Compound	Theory	Remark	ΔE for moving the solute from its most stable bulk Rh site to the segregation site (negative = downhill) [eV]
Ru diffusion in fcc Rh along the Σ3 (112) symmetric tilt grain boundary with tilt axis [1-10]	PBEsol	the same calculation in r2SCAN missed its lab check; not relaxed in its magnetic state	-0.02